Calculated properties

LDA gives a sheet of HPbOI (space group C2/m) (thickness of 3 layers) an electron affinity of 4.00 eV.
HSE06 gives the neutral In vacancy (VIn) in InGaAl2S6 (space group C2/c) (relative to the pure elements, supercell of 40 atoms) (remark: doubtful: it includes the strain energy of another functional's geometry) a defect formation enthalpy ΔH_f of 4.98 eV.
DD-r2SCANH gives P substituting for S (next to 1 Cd and 3 Mg) in Mg2Cd3S3Se2 (space group Cm) (1 in 9) a calculated E_LUMO − E_HOMO of 1.210 eV, a total spin moment m_s of the cell of 1 μ_B and a largest atomic spin magnetic moment of 0.478 μ_B.
HSE06 gives the Ca2GaAl2 (010) surface (space group C2/m) (4.5-Å-thick slab) a calculated VBM–CBM gap of 0.00 eV.